DFT results

Crystal & Case & Theory & Remark & Result \\
\hline
loss of one H atom from adsorbed C2H6 to the Al/Ir-terminated IrAl(110) surface, leaving C2H5* and H* & - & optB88-vdW//rev-vdW-DF2 & not checked against measurements & reaction energy with each species adsorbed separately 0.01 eV \\
dissociation of adsorbed CH3O into adsorbed HCHO and H on Mo(111) & - & rev-vdW-DF2 & not checked against measurements & reaction energy with each species adsorbed separately -0.14 eV \\
the reaction CH2NH2* → CHNH2* + H* on Co/Si-terminated CoSi(100) & - & optB88-vdW//rev-vdW-DF2 & not checked against measurements & reaction energy with each species adsorbed separately 0.35 eV \\
the reaction AlH3* → AlH2* + H* on Al-terminated θ-CuAl2(001) & - & RPBE//rev-vdW-DF2 & this method puts whole depositions too far uphill & reaction energy with each species adsorbed separately 0.13 eV \\
Ti(0001) with a terrace Br density of 0.8 per nm² & etch step *TiBr2 + *Br → TiBr3(g) (the Ti is an adatom, and takes Br from the terrace), simulation cell with a 1.19 nm² cross-section parallel to the surface & r²SCAN+rVV10 & not checked against measurements; other bonds change too; r2SCAN+rVV10's magnetism here may be an artefact; the open-shell product is less sure & net reaction energy after product desorption 5.24 eV; desorption energy of the gaseous reaction product 5.09 eV; energy cost of releasing the gaseous product from its lowest adsorbed form found 4.91 eV \\
elementary step Al(CH3CH(CH2)CH3)3I* → Al(CH3CH(CH2)CH3)2I* + CH3CH(CH2)CH3* over the Al-terminated (110) surface of Al3Ta & - & r²SCAN+rVV10//rev-vdW-DF2 & this method puts whole depositions too far uphill & reaction energy with each species adsorbed separately -0.49 eV \\
clean Ru(0001) surface & reaction iPrOH → OiPr* + H* (by O-H scission; iPrOH = isopropanol), cell footprint 1.01 nm² & optB88-vdW//r²SCAN+rVV10 & not checked against measurements & reaction energy to the adsorbed products, relative to the separated reactants -1.68 eV \\
a-Al2O3 with a surface OH coverage of 7.2 per nm² & reaction [C6H4N3]* + MoCl5 → Cl* + [C6H4N3]MoCl4 at a full inhibitor layer of benzotriazole (bound by benzotriazole + OH* → C6H4N3* + H2O; 3.6 per nm²), less one molecule per cell,, cell footprint 1.11 nm² & HSE06-D3(BJ)//r²SCAN+rVV10 & not checked against measurements; one patch of a glass that a learned potential made; the slab has a lower form & reaction energy from the separated reactants to the separated products 0.57 eV \\
amorphous SiO2 with 4.1 OH per nm² & reaction O-H* + O-InMe2* → (O)2InMe* + CH4 (later ligand exchange; following O-H* + InMe3 → O-InMe2* + CH4; the grafted In is bonded to one O of the surface), 1.45 nm² cell & ωB97M-V//r²SCAN+rVV10 with a CCSD(T) cluster correction & not checked against measurements; one patch of a glass that a learned potential made & reaction energy including product desorption -0.15 eV; E_rxn, adsorbed final state, no desorption -0.02 eV \\
CH2NCH* + O* → CH2NC* + OH* step on the (111) surface of Cu & - & r²SCAN+rVV10//rev-vdW-DF2 & not checked against measurements & reaction energy with each species adsorbed separately -0.49 eV \\
c-[CCH(O)CH2CH2CCHCH2CH]* + O* → c-[CCH(O)CH2CH2CCHCHCH]* + OH* on Rh(211) & - & rev-vdW-DF2 & not checked against measurements & reaction energy with each species adsorbed separately -0.75 eV \\
reaction Ni(CH3CH(CH3)NC(CH3)NC(CH3)CH3)(iPr-amd)* → Ni(iPr-amd)* + CH3CH(CH3)NC(CH3)NC(CH3)CH3* on Al/Ni-terminated NiAl(110) & iPr-amd: N,N'-diisopropylacetamidinate & optB88-vdW//rev-vdW-DF2 & this method puts whole depositions too far uphill & reaction energy with each species adsorbed separately -0.24 eV \\